When [Au(C$_2$H$_6$NO)(H$_2$O)$_2$]²⁺(aq) (square planar, singlet, ligand bound by 1 alcohol O and 1 amine N; ligand, in any protonation state: ethanolamine) is calculated with B3LYP-D4/C-PCM with no outer waters, the bond length from Au to the ligand's alcohol O is 1.953 Å, the bond length from Au to the ligand's amine N is 2.022 Å, the shortest bond length from Au to water is 2.069 Å and the longest bond length from Au to water is 2.084 Å.